| Formula | Space group | Functional | Remark | Energy of mixing from YScAlN3 and InScAlN3 in the Imm2 structure [meV/atom] |
|---|---|---|---|---|
| YInSc2Al2N6 | C2 | DFT-r2SCAN | doubtful: it includes the strain energy of another functional's geometry | -10.77 |